Calculated properties

HfMoCo4 (F-43m, No. 216), neutral Co_Mo, 24 atoms/cell; GGA-PBEsol; density of states within about 0.4 eV of the Fermi level: 1.564 states/eV per atom; spin polarisation near the Fermi level: -15.92 %; net spin moment of the cell: 10.04 μB; largest spin moment on one atom: 1.461 μB